Calculated properties

Compound  Symmetry  Method  Mass density [g/cc]  Energy of cohesion [eV/atom]  Density of states at the Fermi energy [per eV per atom]
GaO  C2/m  r2SCAN  5.68  4.46  0.134